- Zr2Si (100) (I4/mmm, No. 139), 9.7 Å thick film: mTASK work function 2.87 eV
- Sr4Ba3 (101) (I4/mmm, No. 139), 9.5 Å thick film: DFT-PBEsol work function 2.47 eV
- SrIr2In2 (I4/mmm), (100) surface, 9.0 Å film: DFT (LDA) work function 3.95 eV
- AlPtCa (100) (P4/nmm, No. 129), 6.3 Å thick film: AM05 work function 2.87 eV
- Ir4RuW5 (110) (P4/mmm, No. 123), 7.8 Å thick film: DFT-HSE06 work function 4.85 eV
- Cu2AuY3Mg3 (10-10) (P-62m, No. 189), 12.8 Å thick film: DFT-HSE06 work function 3.07 eV
- MoWNb, (110)-cut slab, ~8 Å thick ({10-10} of the parent hexagonal lattice), outermost W replaced by Al: MS-PBEl work function 3.85 eV
- InTeS (100) (Cmcm, No. 63), 7.8 Å thick film: DFT-r2SCAN work function 5.22 eV